r2SCAN meta-GGA gives boron at the coincidence-lattice interface of ruthenium (0001) with the nitrogen-terminated (111) face of TiN (most stable interstitial site, one solute atom per 1.01 nm², matched at 16:13 surface cells, rotated by 13.9°, TiN strained by 0.3% and 0.3%) (remark: not checked against measurements; an idealized interface, with no sites tried inside the TiN) a segregation energy relative to an interstitial site in bulk Ru (negative = favorable segregation) of -0.70 eV.

RPBE gives carbon at the (112̄1)[11̄00] symmetric tilt grain boundary in hcp ruthenium (one solute atom per 0.84 nm²) (remark: the same calculation in r2SCAN missed its lab check) an E_seg at the most stable segregation site, relative to an interstitial site in bulk Ru (negative if bound) of -0.30 eV.

RPBE gives H-segregated Ru(0001)/α-quartz SiO₂(0001) coincidence interface, O-terminated (one solute atom per 0.82 nm², matched at 13:4 surface cells, rotated by 13.9°, SiO2 strained by -0.9% and -0.9%) (remark: not checked against measurements; an idealized interface, with no sites tried inside the SiO2) an E_seg at the most stable segregation site, relative to an interstitial site in bulk Ru (negative if bound) of -0.60 eV.